formula & symmetry & method & remark & highest zone-center phonon [cm-1] \\
\hline
Na₃IrO₄ & Cmmm & DFT (r2SCAN) & without LO-TO splitting & 674 \\
SrCaZnSbP & Cmc2₁ & r2SCAN+rVV10 & without LO-TO splitting & 321 \\
SrRuO4 & I41/a & DFT (r2SCAN) & without LO-TO splitting & 846 \\
Ba₂GeS₅ & Cm & r2SCAN+rVV10 & without LO-TO splitting & 494 \\
BaPtIrO₆ & P312 & DFT (r2SCAN) & without LO-TO splitting & 682 \\
BaDy2NiO5 & Immm & r2SCAN+U & without LO-TO splitting & 776 \\
Ti2SnO6 & P-31m & DFT (r2SCAN) & has imaginary modes; without LO-TO splitting & 743 \\
Cu₄Ga₃AlSe₈ & P1 & DFT (r2SCAN) & without LO-TO splitting & 355 \\
Nb3Au2 & I4/mmm & DFT (r2SCAN) & without LO-TO splitting & 248 \\
Ba₄SbAsO & I4mm & r2SCAN+rVV10 & without LO-TO splitting & 258 \\
LiMnPO₄ (lithium manganese(II) phosphate) & Pnma & r2SCAN+U & without LO-TO splitting & 1131 \\
LBO (LBO) & Pna2₁ & DFT (r2SCAN) & without LO-TO splitting & 1512 \\
Na4Zr2Si3O12 & R-3c & DFT (r2SCAN) & without LO-TO splitting & 1079 \\
ScIn₂S₄ & Imma & DFT (r2SCAN) & without LO-TO splitting & 307 \\
AuZrF6 & P-1 & r2SCAN+rVV10 & has imaginary modes; without LO-TO splitting & 612 \\
Ba(BF4)F & Pmn21 & DFT (r2SCAN) & has imaginary modes; without LO-TO splitting & 1167 \\